Simulation summary

DFT-LDA predicts that a neutral N vacancy (site 3 of 3) in Sc₆N₅ (scandium nitride) [C2/m, monoclinic] (33-atom cell, Sc-rich) (remark: doubtful: it includes the strain energy of another functional's geometry) has an E_form of 0.0 eV.
DFT (PBEsol) predicts that the Nb-W-Co compound NbWCo₆ [Pmm2, orthorhombic] has a net magnetic moment μ of 0.3 Bohr magnetons per atom.
DFT (PBEsol) gives a neutral N vacancy (next to 3 Al and 1 Ga) in Al₂GaN₂As [P1, triclinic] (24-atom cell, from the pure elements) an E_form of 3.7 eV.
PBEsol+D3 predicts that the (112̄0) surface plane of Al₂Ga₂NP₃ [P3m1, trigonal] (9.2 Å film) has a valence band maximum below the vacuum level of 5.4 eV.
DFT (PBEsol) gives a neutral Nb vacancy (site 1 of 2) in Ta₃Nb₂TiC₆ (tantalum niobium titanium carbide) [P1, triclinic] (24-atom cell) (remark: doubtful: it relaxed to a cell whose proportions differ from the given one's by over 8%) an electronic density of states near the Fermi level (within about 0.4 eV) of 0.276 states/eV per atom.
HSE06 hybrid DFT gives the (112̄0) surface plane of rubidium hexafluorobismuthate (RbBiF₆) [R3̄, rhombohedral] (11.7 Å film) a conduction band minimum below the vacuum level of 6.0 eV.
HSE06 hybrid DFT predicts that a Ca substitutional on Sr in tetragonal MoCoSr₂O₆ (1 in 6) (remark: not the ground state) has an electronic density of states near the Fermi level (within about 0.4 eV) of 0.000 states/eV per atom, a net spin magnetisation per cell of 9 μ_B and a highest spin magnetic moment among all atomic sites of 2.688 μ_B.
HSE06 hybrid DFT predicts that Hf2Zr6ON [Fm-3m] has an electronic density of states near the Fermi level (within about 0.4 eV) of 0.613 states/eV per atom and a formation energy referenced to the Pm3̄m phases of HfZr₃O and HfZr₃N of -9.175 meV per atom.